Crystal & Symmetry & Case & Method & Remark & Result \\
\hline
diamond cubic Si & Fd-3m & neutral Si vacancy, 54-atom cell & DFT (PBEsol) & doubtful & total spin moment per cell 0.250 μ_B; largest on-site spin moment 0.035 μ_B \\
TiNbN₂ & P6̄m2, no. 187 & neutral niobium-on-titanium antisite defect, 36-atom supercell, referenced to the pure elements & DFT-LDA & doubtful: it includes the strain energy of another functional's geometry & E_form 0.90 eV \\
In₃GaAl₂N₆ & Cm, no. 8 & neutral vacancy on the indium sublattice (site 1 of 3), periodic cell with 36 atoms & DFT (PBE) & - & mean outward NN displacement Δr around the defect 0.109 Å; greatest distance moved by any host atom 0.214 Å \\
CdHgZnTe₃ & P1, no. 1 & - & DFT (PBEsol) & doubtful: the gap is so narrow that the bands may be inverted & direction-averaged hole mass m_h (harmonic mean) 0.071 m_0 \\
WMo2S4Se2 & Cm & - & PBE+D3(BJ) & - & direction-averaged hole mass m_h (harmonic mean) 0.736 m_0 \\
RuNiSi₂ & Pmn2₁, no. 31 & - & SevenNet-0 (machine-learned potential) & - & V/N 13.0 Å³ per atom \\
BaSr₂TiSn₂O₉ & P3̄m1, no. 164 & - & rigid-ion Morse (force field) & - & polycrystalline shear modulus in the Voigt-Reuss-Hill approximation 90.60 GPa; Young's modulus (Voigt–Reuss–Hill average) 228.2 GPa; elastic constant C11 285.9 GPa; elastic constant C12 98.94 GPa; elastic constant C13 89.78 GPa; elastic constant C33 295.4 GPa \\
Ag₃AuS₂ & R32, no. 155 & (0001) facet, 5.5 Å slab & DFT-LDA & - & γ_surf 0.93 J/m² \\